Computed values

| Compound | Space group | Case | lab value | Method | Result |
|---|---|---|---|---|---|
| Cs5AgTe3 | P-62m | - | - | PBE | formation energy from the elements -0.83 eV atom⁻¹ |
| CdZnSnO4 | Imma | - | - | MACE-MPA-0 (machine-learned potential) | Hill-averaged shear modulus GH 49.69 GPa; E_Hill 131.6 GPa |
| ilmenite MgSnO3 | - | -1.5% biaxial strain in the (0001) plane | MgSnO3 (phase not stated): optical gap 3.38 eV (film, direct allowed, spray-deposited from 1:1 Mg:Sn solution, annealed at 500 C, Tauc plot) | WC | calculated band gap Eg 2.89 eV |
| B1 RbF | - | - | band gap 10.3 eV (rock salt, mostly low-temperature values) | GW (G0W0@PBE) | calculated band gap Eg 8.81 eV |